Calculated properties

Within r2SCAN with HSE06 band edges, a lithium interstitial in W2O11P2 (#62) (remark: further charges may be stable) is found to have a no. of unpaired electrons for defect charge +1 of 0.00 and a no. of unpaired electrons for defect charge 0 of 1.

A zinc vacancy defect in orthorhombic Zn2BaAs2 (site 4c at 0.1 0.25 0.05, in the growth that favours it most) was studied in r2SCAN with HSE06 band edges, where its formation energy (EF = Eg/2) equals 0.22 eV.